formula & space group & system & theory & remark & principal ²⁷Al hyperfine value (smallest in size) [MHz] & principal ²⁷Al hyperfine value (middle in size) [MHz] & principal ²⁷Al hyperfine value (largest in size) [MHz] \\
\hline
wurtzite aluminium nitride & No. 186 & B–S complex (BAl–SN), charge 0, spin 1/2, about Cs symmetry, nucleus: Al with 4 N at 1.86 to 1.90 Å, 4.81 Å from the atom with the most spin, mean of 2 alike & DFT-HSE06 & this charge is never the stable one; the isotropic part lacks core polarization & 19.3 & 19.4 & 21.8 \\
α-Al2O3 & R-3c & Ta on Al's site, charge +1, spin 1/2, about C1 symmetry, nucleus: Al with 6 O at 1.85 to 1.98 Å, 3.59 Å from the atom with the most spin & DFT-HSE06 & the isotropic part lacks core polarization & 14.3 & 14.4 & 17.6 \\